Computed values

r²SCAN predicts that tetragonal WRu3Ga2 [No. 123] has a real part of the relative permittivity at 633 nm of 11 and an imaginary part of the dielectric function at 633 nm of 25.
HSE06 gives orthorhombic potassium tetrachloridoferrate(III) [No. 52] a magnitude of the largest Fe magnetic moment within atomic spheres of 3.95 μ_B and a magnitude of the largest Cl magnetic moment within atomic spheres of 0.14 μ_B.
r²SCAN+U gives orthorhombic RbFeCr2O8 [No. 62] a highest spin moment in any atom-centred sphere of 3.99 μ_B and an energy of the lowest competing magnetic order relative to the lowest altermagnetic order of -2.5 meV per magnetic atom.
r²SCAN gives orthorhombic Sc5Ni6Al [No. 71] a mean atomic volume of 14.9 Å³ per atom.
r²SCAN+U+rVV10 predicts that hexagonal RbVBr3 [No. 185] has an electron effective mass for density of states calculations of 15 m₀, an effective density of states in the conduction band at 300 K of 1.4e+21 per cm³, an energy difference from the first conduction band to the next with the same spin of 0.00 eV, a hole effective mass of 8.8 m₀, a density of states effective mass of holes of 8.6 m₀ and a valence-band effective DOS at 300 K of 6.3e+20 per cm³.
r²SCAN gives ScZr2NiAu2Al3 [Amm2] a magnitude of the Zr quadrupole coupling constant of 23.0 MHz, a frequency of the uppermost Zr NQR line of 6.17 MHz, a Vzz(Ni) of -2.01 ×10²¹ V/m², a quadrupole asymmetry parameter for nickel of 0.65, a magnitude of the Ni quadrupole coupling constant of 7.86 MHz and a frequency of the uppermost Ni NQR line of 4.20 MHz.
r²SCAN gives CoPt3 [P4/mmm] an ε2 at 0.5 eV excluding the intraband (Drude) term of 95, an ε2 at 0.75 eV excluding the intraband (Drude) term of 75, an ε2 at 1 eV excluding the intraband (Drude) term of 52, an ε2 at 1.25 eV excluding the intraband (Drude) term of 40, an ε2 at 1.5 eV excluding the intraband (Drude) term of 32 and an ε2 at 2 eV excluding the intraband (Drude) term of 24.
r²SCAN+rVV10 predicts that monoclinic AgInGa4Te8 [No. 5] has an average Bader volume per Ag atom of 24.7 Å³, an average Bader volume per In atom of 24.4 Å³, an average Bader volume per Ga atom of 18.3 Å³ and an average Bader volume per Te atom of 40.0 Å³.
r²SCAN shifted to the HSE06 gap predicts that monoclinic PbPu2O6 [No. 12] has a refractive index extrapolated to infinite wavelength of 2.09, a high-frequency dielectric constant of 4.36, a n(589 nm) of 2.17, a birefringence in the long-wavelength limit of 0.367, a birefringence at 589 nm of 0.397 and an Abbe coefficient of 16.
r²SCAN+U+rVV10 gives monoclinic Cs2CaFeI6 [No. 12] a theoretical smallest direct band-gap energy Eg,dir of 2.56 eV and a theoretical band-gap energy (incl. SOC) of 2.37 eV.
r²SCAN gives tetragonal Ti4Rh4Pt5 [No. 87] a per-atom electron population of the occupied Ti(3d) states of 2.7, a mean energy of the filled titanium 3d states measured from the Fermi level of -2.71 eV, a per-atom electron population of the occupied Rh(4d) states of 8.3, a mean energy of the filled rhodium 4d states measured from the Fermi level of -2.64 eV, a per-atom electron population of the occupied Pt(5d) states of 8.9 and a mean energy of the filled platinum 5d states measured from the Fermi level of -4.03 eV.
r²SCAN+U predicts that monoclinic BaGaWO5 [No. 15] has a per-atom electron population of the occupied W(5d) states of 3.2, a centroid of the occupied W 5d PDOS (E_VBM = 0) of -5.10 eV, a per-atom electron population of the occupied O(2p) states of 5.0 and a centroid of the occupied O 2p PDOS (E_VBM = 0) of -4.23 eV.
r²SCAN predicts that orthorhombic ZrTi2Te [No. 63] has a per-atom electron population of the occupied Zr(4d) states of 3.4, a mean energy of the filled zirconium 4d states measured from the Fermi level of -2.35 eV, a per-atom electron population of the occupied Ti(3d) states of 3.0, a mean energy of the filled titanium 3d states measured from the Fermi level of -1.40 eV, a per-atom electron population of the occupied Te(5s) states of 1.6 and a mean energy of the filled tellurium 5s states measured from the Fermi level of -13.48 eV.
r²SCAN predicts that tetragonal Sc2NiZnC [No. 123] has a bare Drude plasma energy of 3.70 eV, a minimum Drude plasma frequency over polarization directions of 3.49 eV, a lowest plasmon energy of 14.25 eV, a total solar absorptance of an opaque surface of 47 %, a VLT (10 nm film) of 29 % and a hyperbolic bandwidth of 0.00 eV.
r²SCAN+rVV10 predicts that monoclinic ZnSn2Br6 [No. 15] has a theoretical smallest direct band-gap energy Eg,dir of 2.37 eV and a theoretical band-gap energy (incl. SOC) of 2.30 eV.
r²SCAN gives orthorhombic NbRuB [No. 51] an ε2 at 3 eV excluding the intraband (Drude) term of 26 and an ε2 at 5 eV excluding the intraband (Drude) term of 13.
r²SCAN predicts that monoclinic NiAuZn [No. 11] has a R at λ = 450 nm of 56 %, a R at λ = 550 nm of 61 %, a R at λ = 633 nm of 58 % and a R at λ = 650 nm of 58 %.
r²SCAN predicts that Ag3Au12Sb [P4/mmm] has a 4d-projected local density of states at the Fermi level per eV per silver atom of 0.042, a 5d-projected local density of states at the Fermi level per eV per gold atom of 0.081, a 5s-projected local density of states at the Fermi level per eV per antimony atom of 0.046 and a 5p-projected local density of states at the Fermi level per eV per antimony atom of 0.49.
r²SCAN gives trigonal CsK2Ho(PO4)2 [No. 164] a splitting of the top two valence bands of 0.00 eV.
r²SCAN gives orthorhombic Ti2Zn5Ge [No. 55] a CIELAB lightness of 76, a CIELAB a* (+ red, − green) of -3, a CIELAB b* of 5 and a chroma C* of 5.
r²SCAN+rVV10 shifted to the HSE06 gap gives monoclinic CsOH·3H2O [No. 14] a refractive index extrapolated to infinite wavelength of 1.52, a high-frequency dielectric constant of 2.31, a n(589 nm) of 1.53, a birefringence in the long-wavelength limit of 0.005, a birefringence at 589 nm of 0.005 and an Abbe coefficient of 72.
r²SCAN predicts that tetragonal LaPt7Sb2P2 [No. 139] has an average Bader volume per La atom of 16.7 Å³, an average Bader volume per Pt atom of 20.6 Å³, an average Bader volume per Sb atom of 23.0 Å³ and an average Bader volume per P atom of 14.7 Å³.
r²SCAN predicts that hexagonal Pd6Ga2Sb [No. 189] has a bare plasma frequency ωpl of 4.98 eV, an rms band velocity at the Fermi level of 6.52 ×10⁵ m/s, a ρ0 × λ of 13.9 ×10⁻¹⁶ Ω m², a minimum plasma frequency of 4.84 eV, a maximum Drude plasma frequency of 5.26 eV and a ρ0λ along the best axis of 12.0 ×10⁻¹⁶ Ω m².
GW (G0W0 from r²SCAN) predicts that trigonal SrCa2As2 [No. 164] has a theoretical smallest direct band-gap energy Eg,dir of 2.78 eV, a QP renormalization factor Z_VBM of 0.76, a quasi-particle pole strength at the conduction band bottom of 0.78, a theoretical band-gap energy (incl. SOC) of 2.65 eV and a theoretical lowest direct bandgap including spin-orbit interaction of 2.76 eV.